First-principles data

Calculations on hexagonal Ti5Sn3 [P63/mcm, No. 193] (-1.2% biaxial strain in the (0001) plane) with DFT (PBE) yield an out-of-plane strain ε⊥ for the (0001) orientation of 0.544 %. With DFT (PBEsol), we obtain for hexagonal MnBi [P63/mmc, No. 194] (+1.2% biaxial strain in the (0001) plane) an out-of-plane strain ε⊥ for the (0001) orientation of -0.987 %.